SnCd2Se4 [No. 1] / HSE06 / calculated smallest valence-to-conduction band separation at the same k-point: 1.50 eV